{"compound": "rhombohedral BiAlO3", "space_group": "R3c", "system": "at 2.5 GPa, started as P1", "method": "PBE0@PBE", "calculated bandgap [eV]": 4.86}
{"compound": "GeSi2N4", "space_group": "P2_1/m", "system": "-3% biaxial strain in the (001) plane", "method": "DFT (PBEsol)", "calculated bandgap [eV]": 3.76}
{"compound": "Ta3VO10", "space_group": "Pm", "system": "on the lattice of Ta3NbO10", "method": "DFT (PBE)", "calculated bandgap [eV]": 0.92}
{"compound": "CaCl2-type CaBr2", "method": "PBEsol0", "calculated bandgap [eV]": 6.59}